First-principles data

MS2 gives ordered Nb0.5Ta0.5W [P4/mmm] an enthalpy of formation of -0.05 eV per atom.
PBEsol predicts that BiFeO3 [R3c] (+1% biaxial strain in the (0001) plane, other dimensions held) (remark: not the ground state; doubtful) has a strain energy of 1.887 meV/atom.